DFT results

Formula & Case & Theory & Remark & Kinetic energy of the HfCl4 along the normal (at 602.02 fs) [eV] & Kinetic energy of the HfCl4 along the normal (at 671.02 fs) [eV] \\
\hline
initially bare amorphous HfO2, then modified (O replaced by 2 Cl: 7.5 per nm²) & recoil ejection of HfCl4 from the surface, kick along the outward normal to the group HfCl4 as a whole with ligands that it shared with its neighbours, which has 2 Hf-Cl and 1 Cl-Hf bonds to the surface and whose Hf lies 1.39 Å below the highest atom, 1.19 nm² cell at 0 K, one trajectory after a recoil of 5.693 eV & r2SCAN molecular dynamics & a learned potential made the glass & 0.94 & 0.92 \\